compound  symmetry  method  remark  mixing energy relative to InBiTe$_{2}$ and InBiSe$_{2}$ in the R3m structure [meV atom⁻¹]
In3Bi3Te5Se  Cm  LDA  doubtful: it includes the strain energy of another functional's geometry  8.771